Calculations on RbNaZrF6 (space group Pnma) with r2SCAN0 yield a calculated bandgap of 10.5 eV.